| Compound | Functional | Remark | Result |
|---|---|---|---|
| Ti on Mo's site beside an adatom of H in free-standing monolayer 2H-MoTe2 | DFT-HSE06 | the same atoms are lower as another defect; not checked against measurements | formation energy when neutral (from hcp Ti, H2 gas and bcc Mo) -0.03 eV |
| freestanding 2H-phase WSe2 monolayer with one Se atom replaced by C under 2% in-plane biaxial compression | rev-vdW-DF2 | not checked against measurements | formation energy when neutral (from graphite and solid Se) 2.82 eV |
| Br on S's site in free-standing monolayer 2H-MoS2 | r2SCAN+rVV10 | a lower bound, as the guest's own compounds aren't counted; not checked against measurements | uncharged-defect formation energy (Mo-rich, μ_Br from solid Br) 0.33 eV; uncharged-defect formation energy (S-rich, μ_Br from solid Br) 1.72 eV |
| Ta_W in free-standing monolayer 2H-WS2 | r2SCAN+rVV10 | a lower bound, as the guest's own compounds aren't counted; not checked against measurements | E_f (q = 0, W-rich, μ_Ta = μ(bcc Ta)) -0.57 eV; E_f (q = 0, S-rich, μ_Ta = μ(bcc Ta)) -3.12 eV |